r²SCAN ΔSCF on r²SCAN+rVV10 geometries predicts that a Cl atom (in Cl2HSi; bonded to Si, and to Cu of the surface) of reacted SiHCl3 (split into Cl2HSi (on Cu and O) and Cl (on Cu)) on pristine Cu2O (111) facet (coverage 0.81 per nm²) (remark: not checked against measurements; another termination may be more stable; the surface is metastable, as it has a lower form; includes a rearrangement of the slab; other products may be lower) has a Cl 2p3/2 binding energy minus that of Cl bonded to Si in gaseous SiHCl3 of -0.91 eV, a Cl 2p3/2 CLS in the initial-state approximation, relative to Cl bonded to Si in isolated SiHCl3 molecules of 1.15 eV and a screening contribution to the Cl 2p3/2 binding energy shift with respect to Cl bound to Si in gaseous SiHCl3 of -2.06 eV.